{"formula": "Lu4Te3S2O2", "sg": "C2", "xc": "MACE-MPA-0 (machine-learned potential)", "remark": "doubtful: the cell and its end members may not have kept one structure", "ΔH_mix relative to Lu4Te3S4 (C2/m) and Lu4Te3O4 (C2/m) [meV per atom]": 119.8}
{"formula": "Lu4Te3SO3", "sg": "C2", "xc": "DFT (PBEsol)", "remark": "doubtful: the cell and its end members may not have kept one structure", "ΔH_mix relative to Lu4Te3S4 (C2/m) and Lu4Te3O4 (C2/m) [meV per atom]": 54.96}